{"formula": "WC", "sg": "P-6m2, #187", "case": "structure type WC, shear plane (10-10), shear direction [0001], other σ_ij = 0", "xc": "r²SCAN", "strain energy at 15.1% shear strain [meV per atom]": 205.8, "strain energy at 17.5% shear strain [meV per atom]": 256.8}
{"formula": "Ge", "case": "complex of an interstitial H atom and a substitutional As atom, at the measured lattice, charge 0, C3v symmetry, local vibrational mode: the highest of 2, mainly a stretch of Ge-H", "xc": "r²SCAN", "remark": "the cell may be too small", "mode frequency (harmonic) [cm-1]": 1770, "harmonic vibrational frequency (64-site supercell, single k-point) [cm-1]": 1761, "harmonic frequency with the defect's H replaced by D [cm-1]": 1258}
{"formula": "Co diffusion along the (21-31) twin boundary in hcp Ru", "xc": "r²SCAN", "remark": "this method missed its lab check", "ΔE_sub of Co relative to the most stable Co state there [eV]": 0.00, "energy of substitutional Co paired with an Ru-site vacancy, relative to the lowest-energy Co state there [eV]": 1.49, "ΔE_int for Co (interstitial or interstitialcy, relative to the most stable Co state there) [eV]": 0.90}
{"formula": "otherwise clean AlN(10-10)", "case": "reaction C2H5* + H* → C2H6(g) (recombinative desorption) at two top atoms that face each other across a trough (Al-C2H5 and N-H), cell area 1.23 nm²", "xc": "r2SCAN+rVV10", "remark": "its k-points omit Γ, so the gap may be too wide; the initial surface has a lower form", "slab HOMO energy vs. vacuum before reaction [eV]": -5.41, "position of the initial slab's lowest empty electronic state relative to E_vac [eV]": -2.73}
{"formula": "rearranged form of bare monoclinic HfO2(001), then modified (O replaced by 2 F: 8.5 per nm²)", "case": "recoil ejection of HfF from the surface, kick along the outward normal to the group HfF as a whole, which has 1 Hf-O and 5 Hf-F bonds to the surface and whose Hf lies 1.57 Å below the highest atom, 1.06 nm² cell at 0 K, one trajectory after a recoil of 6.349 eV, the departing fragment being the kicked atoms with any ligands that hung on them, less any that have broken away", "xc": "r2SCAN molecular dynamics", "remark": "may be off, as the trajectory didn't conserve energy well", "fragment rise at 23.04 fs [Å]": 0.55, "fragment rise at 47.04 fs [Å]": 1.04, "fragment rise at 77.04 fs [Å]": 1.52, "fragment rise at 116.04 fs [Å]": 2.01, "fragment rise at 167.04 fs [Å]": 2.53, "fragment rise at 229.57 fs [Å]": 3.01}
{"formula": "amorphous In-Ga mixed oxide with a molar In-to-Ga ratio of 1:2", "case": "O atom (bonded to 3 Ga; 2.85 Å from the defect) at an O vacancy (charge +2; the missing O was bonded to 3 Ga; nearest metals Ga at 2.2 Å, Ga at 2.6 Å, Ga at 2.6 Å, Ga at 3.1 Å and Ga at 3.2 Å)", "xc": "r²SCAN", "remark": "not checked against measurements; a learned potential made the glass; includes a lasting rearrangement of the glass; without the cell's charged background, about 0.2 eV higher per unit of positive charge; with the core hole its sign may differ", "initial-state ΔBE(O 1s) vs. the O mean in the defect-free film [eV]": 0.27, "change in the atom's initial-state O 1s binding energy on introducing the defect [eV]": 0.18}
{"formula": "Si dangling bond back-bonded to three Si atoms near the HfO2/Si(001) interface", "case": "0.6 Å into the Si from interface 1, the upper (001) face of Si against HfO2, total charge 0, reaction: Si• + H2 → Si-H + H", "xc": "r²SCAN", "remark": "one path at one site in one model; the same calculation in HSE06 missed its lab check", "reaction energy ΔE_r with non-interacting reactants and non-interacting products [eV]": 1.37}
{"formula": "amorphous phosphosilicate with a 1:8 phosphorus-to-silicon atom ratio (represented by Si32P4O74)", "case": "reaction Si-O + H2S → Si-SH + H-O of one molecule with one Si-O bond, one typical bond, r = 1.62 Å, θ(Si–O–Si) = 148°, nearest neighbors of attacked Si: 4 O, of leaving O: 2 Si", "xc": "PBE0-D3(BJ) on r2SCAN+rVV10 geometries", "remark": "not checked against measurements; the glass is a bond-switching model", "encounter complex energy relative to the infinitely separated molecule and glass [eV]": 0.76}
{"formula": "reaction Ir(cod)(Cp)* + O* → Ir(cyclo[CCHCHCHCH])(cod)* + OH* on Ir(100)", "case": "cod: 1,5-cyclooctadiene", "xc": "harmonic transition-state theory on r2SCAN+rVV10//rev-vdW-DF2", "remark": "the same calculation in rev-vdW-DF2 missed its lab check on barriers; an adsorbate's ring lies on the surface, and has nearly left its metal", "common logarithm of the rate constant of the back reaction in s⁻¹ per site, at 300 °C and unit coverages": -24.5}
{"formula": "Si", "case": "complex of a substitutional Sn atom and a substitutional N atom, total spin moment of 1 μB in the 0 charge state and 0 μB in the -1 charge state", "xc": "DD-r2SCAN", "configuration coordinate displacement ΔQ for the 0/-1 transition [amu^½ Å]": 2.46, "largest single-atom relaxation between charge states 0 and -1 [Å]": 0.29}
{"formula": "hydroxylated α-cristobalite SiO2(101) (single silanols, 4.9 OH/nm²)", "case": "band of the O-H stretch of OH bonded to Hf (the highest in wavenumber of 3 such; one mode per cell) at the reacting site before the step Hf-O-H* + SiMe3(NMe2) → Hf-O-SiMe3* + HNMe2 (earlier: HfCl4 binds at O-H and loses Cl as HCl, then H2O replaces the grafted group's Cl with OH, releasing HCl (three times)), 1.6 nm² surface cell", "xc": "rev-vdW-DF2", "average length of the stretching bonds [Å]": 0.964}
{"formula": "amorphous Ga-Zn mixed oxide with a molar Ga-to-Zn ratio of 1:2", "case": "O atom (bonded to 4 Zn; 2.83 Å from the defect) at an O vacancy holding one H (charge -1; as H on metal; the missing O was bonded to 4 Zn; nearest metals Zn at 1.8 Å, Zn at 1.8 Å, Zn at 2.0 Å, Zn at 2.2 Å and Ga at 3.1 Å)", "xc": "LAK on r2SCAN geometries", "remark": "such values missed their lab check; a learned potential made the glass; it may ionize in a larger cell; metals trap two of the electrons, and in HSE06 such forms are almost never as stable as charge +1", "¹⁷O quadrupole coupling C_Q (eQV_zz/h) [MHz]": 2.54}
{"formula": "one Se atom on free-standing monolayer h-BN with a four-atom hole (one N and its three neighbours)", "xc": "r2SCAN+rVV10", "remark": "barely checked against measurements", "binding energy E_b at the lowest-energy site (with respect to the isolated atom, positive for binding) [eV]": 6.05}
{"formula": "Ca interstitial in a-Zn2SiO4", "case": "E_F − E_VBM = E_g/2", "xc": "DD-PBE0 on r2SCAN geometries", "remark": "not checked against measurements; a learned potential made the glass", "charge state with the lowest formation energy [e]": 2}
{"formula": "non-crystalline In–Ga–Zn oxide with [In]:[Ga]:[Zn] = 4:1:1", "case": "O atom (of a hydroxyl; neighbours In at 2.04 Å (which has 6 O), In at 2.10 Å (6 O); H at 1.025 Å; 1.02 Å from the defect) at interstitial H (charge -1; as a hydroxyl; nearest metals Zn at 2.5 Å, In at 2.5 Å, In at 2.7 Å, In at 2.8 Å and In at 3.0 Å)", "xc": "HSE06 on r2SCAN geometries", "remark": "such values missed their lab check; a learned potential made the glass; metals trap two of the electrons, and in HSE06 such forms are almost never as stable as charge +1; includes a lasting rearrangement of the glass", "¹⁷O quadrupole coupling C_Q (eQV_zz/h) [MHz]": 3.48, "electric field gradient asymmetry parameter": 0.56}
{"formula": "sphalerite-type GaN with P on 2.08% of the anion positions", "case": "Ga48PN47 supercell, cell shape and volume relaxed to zero stress", "xc": "r²SCAN", "remark": "not checked against measurements", "a [Å]": 4.519}
{"formula": "AlAs", "case": "Al-on-As antisite defect, total spin moment of 1 μB in the -1 charge state and 0 μB in the -2 charge state", "xc": "r2SCAN + one-dimensional multiphonon theory with HSE06 coupling", "remark": "other routes probably dominate; depends on where the coupling is taken; such values missed their lab check badly, and real capture can be far faster", "direct MPE electron capture cross section at room temperature (initial charge -1) [cm²]": 9.5e-22}
{"formula": "gaseous SnH3(NMe2)", "case": "name: (dimethylamido)trihydridotin", "xc": "binary-encounter-Bethe (BEB) theory on G0W0 levels//ωB97X-D3(BJ)", "remark": "not checked against measurements", "position of the maximum in the electron ionisation cross-section [eV]": 67}
{"formula": "extra Rh atom in amorphous phosphosilicate with eight Si per P", "case": "net charge +2, mean of per-cell minimum-energy sites", "xc": "r²SCAN", "remark": "the glass is a bond-switching model", "Bader charge on the Rh atom [e]": 1.20, "total spin moment M_tot [Bohr magnetons]": 1.7}
{"formula": "an O vacancy with added H near the interface of amorphous ZrO2 on amorphous Al2O3", "case": "1.9 Å into the amorphous Al2O3 from interface 1", "xc": "HISS", "remark": "one site in one model; a lower structure may be missing; the passivant doesn't stay bonded at the defect; not checked against measurements", "binding energy of H relative to a free H atom (positive if bound), charge state +2 before and after binding [eV]": -0.31}
{"formula": "reaction Rh(C2H4)2(acac)* → Rh(C2H4)(acac)* + C2H4* on Rh(100)", "case": "acac: acetylacetonate", "xc": "r2SCAN+rVV10//rev-vdW-DF2", "remark": "this method puts whole depositions too far uphill", "energy of reaction with all species adsorbed separately [eV]": -0.93}
{"formula": "B diffusion along the Si-terminated 3C-SiC(111)/Rh(111) coincidence interface", "case": "4:3 lattice match, 30° rotation, strains of 0.7% and 0.7% in SiC", "xc": "r²SCAN", "remark": "this method missed its lab check; an idealized interface", "E_seg relative to the most stable bulk Rh site (negative = bound) [eV]": -0.30}
{"formula": "bilayer of α-In2Se3-type In2Te3 (fourfold side down) in AbBcA CaAbC stacking", "case": "stacking sequence read from the bottom up, capital letters denote anions", "xc": "HSE06 on r2SCAN+rVV10 geometries", "remark": "not checked against measurements; a layer's own planes slip at some shifts, so it may keep its form only by symmetry", "calculated electronic band gap [eV]": 0.34}
{"formula": "amorphous In-Ga mixed oxide with a molar In-to-Ga ratio of 1:5", "case": "Ga atom (bonded to 5 O; 3.90 Å from the defect) at interstitial H (charge -1; as a hydroxyl; nearest metals Ga at 2.2 Å, Ga at 2.4 Å, In at 2.7 Å, In at 3.0 Å and Ga at 3.2 Å)", "xc": "LAK on r2SCAN geometries", "remark": "such values missed their lab check; a learned potential made the glass; metals trap two of the electrons, and in HSE06 such forms are almost never as stable as charge +1; includes a lasting rearrangement of the glass", "nuclear quadrupole coupling constant C_Q of ⁷¹Ga [MHz]": -29.1}
{"formula": "short-circuited TaN(111)/Hf0.5Zr0.5O2(001)/TaN(111) capacitor with a polar Pca2_1 film and Ta-terminated electrodes", "case": "t = 8 cation layers, ordered alloy, B1 TaN strain-matched to the film, abrupt monodomain model, P = 0 for cubic fluorite, 1/2 excess H per outermost cation at the top interface, P pointing from top to bottom", "xc": "RPBE on r2SCAN+rVV10 geometries", "remark": "not checked against measurements; an electrode reconstructed in the reference capacitor; includes any change in the interface's reconstruction", "energy change from the stoichiometric interface, relative to H2 at 0 K, uncorrected [eV per H added]": -0.24}
{"formula": "amorphous In-Zn mixed oxide with a molar In-to-Zn ratio of 1:5", "case": "In atom (bonded to 5 O; 3.04 Å from the defect) at interstitial H (charge -1; as a hydroxyl; nearest metals Zn at 2.4 Å, Zn at 2.4 Å, Zn at 2.7 Å, Zn at 2.7 Å and Zn at 3.0 Å)", "xc": "r²SCAN", "remark": "such values missed their lab check, which had only other elements; a learned potential made the glass; it may ionize in a larger cell; metals trap two of the electrons, and in HSE06 such forms are almost never as stable as charge +1; includes a lasting rearrangement of the glass", "¹¹⁵In NQCC (C_Q) [MHz]": -174, "electric field gradient asymmetry parameter": 0.87}
{"formula": "reaction CH4* → CH3* + H* on Si-terminated tetragonal MoSi2(112) precovered with 6.5 CH3 per nm²", "case": "supercell area of 1.24 nm²", "xc": "optB88-vdW//rev-vdW-DF2", "remark": "the same calculation in rev-vdW-DF2 missed its lab check on clean surfaces' barriers; the surface itself rearranges; the layer rearranges into a higher form than its reference, and a lower one may exist; an adsorbed state may be short-lived; the layer has a lower arrangement that the search missed; may include a further rebuilding of the surface", "activation energy of the reverse reaction from the separately adsorbed products [eV]": 1.33}
{"formula": "gaseous RhCp(PF3)", "case": "name: (cyclopentadienyl)(trifluorophosphine)rhodium", "xc": "G0W0@ωB97X-D3(BJ)//ωB97X-D3(BJ)", "remark": "not checked against measurements; a ground state's spin is unsure", "binding energy of occupied level 19, counted from the highest, with levels of like energy grouped [eV]": 22.9, "binding energy of occupied level 20, counted from the highest, with levels of like energy grouped [eV]": 27.2, "binding energy of occupied level 21, counted from the highest, with levels of like energy grouped [eV]": 37.6, "binding energy of occupied level 22, counted from the highest, with levels of like energy grouped [eV]": 39.1}
{"formula": "GaN(10-10), with one NH2 on each top Ga and one H on each top N", "case": "etch step *Ga + *NH2 + HF(g) + H2O(g) → *Ga-F + H2O(g) + NH3(g) (HF turning NH2 into NH3, with H2O as the proton's relay), 0.99 nm² cell", "xc": "rev-vdW-DF2//r2SCAN+rVV10", "remark": "not checked against measurements; a better way to the gas may need less", "product desorption energy (total for both gas molecules) [eV]": 0.43}
{"formula": "Al0.75Sc0.25N (wurtzite), Zn content 2.08% and Hf content 2.08% of cation sites", "case": "zero stress, single Al34Sc12HfZnN48 SQS, homogeneous polarization switching via the nonpolar h-BN-like phase", "xc": "PBEsol", "remark": "the same calculation in r2SCAN+rVV10 missed its lab check; real films switch at far lower fields", "theoretical intrinsic coercivity from the steepest slope of the polarization-reversal path, forward [MV/cm]": 12.7, "homogeneous-switching coercive field from the path's steepest slope, backward [MV/cm]": 11.9}
{"formula": "splitting of surface-bound Co(CH2CHCH2)(CO)3 into surface-bound Co(CH2CHCH)(CO)3 and H on the Co/Si-terminated (100) face of CoSi already carrying 6.4 adsorbed chlorine atoms per square nanometer", "case": "supercell area of 1.56 nm²", "xc": "RPBE//rev-vdW-DF2", "remark": "the barrier may be too high, as the path starts above the reactants' lowest state; the surface itself rearranges; the layer rearranges into a higher form than its reference, and a lower one may exist", "E_TS(covered) − E_TS(clean), both relative to the gas phase [eV]": 2.62}
{"formula": "amorphous In-Zn oxide (In:Zn = 5:1)", "case": "O atom (bonded to 3 In at 2.00 to 2.12 Å), defect-free, quenched sample 5", "xc": "LAK on r2SCAN geometries", "remark": "such values missed their lab check; a learned potential made the glass", "¹⁷O quadrupole coupling C_Q (eQV_zz/h) [MHz]": 4.90}